We ran B3LYP-D4/C-PCM on the aqueous etch step in which acetic acid breaks the Zr-O bond of the ZrO₂ model cluster Zr(OH)₃-OZr(OH)₃ (3 further explicit waters, etchant at 1 mol/L, a path on which the metal first binds the new group) (remark: this method missed its lab check; the metal has fewer neighbors than in many solids, so may react far more easily than its film; the metal may hold too few waters; ωB97M-V's barriers on metals are below measured ones; forms with a further bridge, which can be much lower, were left out) and found that its Gibbs energy rise at 25 °C (between the two points that set ωB97M-V's barrier) is 47.0 kJ/mol.

We ran r²SCAN on r²SCAN+rVV10 geometries on reacted Si2H6 (split into SiH3 (on Si) and H4OSi (with OH from the slab, with no bond to the surface)) on (OH + H)/Si₀.₅Ge₀.₅(100) (Si–OH and Ge–H on each dimer, alternate sides of the row) (coverage 0.82 per nm²) (remark: one random arrangement of the alloy; other products may be lower) and found that its shift of the vacuum level by the adsorbate (relative to the adsorbate-free surface) is 0.05 eV.